First-principles data

r²SCAN+rVV10 gives the reaction GeH4(g) + NH2* → NH(GeH3)* + H2(g) (exchange with a surface group; the two bonds swap partners) at a surface In atom on InN(0001) with H background coverage around the reaction site (H on three top atoms in four, a neighbouring In bears H, 1.30 nm² cell) (remark: the surface rearranged as it relaxed) a product-state bond length of the newly formed Ge–N bond of 1.89 Å.